Compound, System, Theory, Remark, XPS chemical shift of Hf 4f7/2 vs. Hf bonded to 4 Cl in HfCl4(g) [eV]
hydroxyl-covered monoclinic HfO2(001) with a bridging OH density of 7.6 × 10¹⁴ cm⁻², "Hf atom (in Cl3Hf; bonded to 3 Cl, and to 3 O of the surface) of the adsorbed product of the step O-H* + HfCl4 → O-HfCl3* + HCl, coverage 0.95 × 10¹⁴ cm⁻²", PBEsol ΔSCF on r²SCAN+rVV10 geometries, not checked against measurements; the product may have lower forms; less sure for a transition metal in a compound, -2.39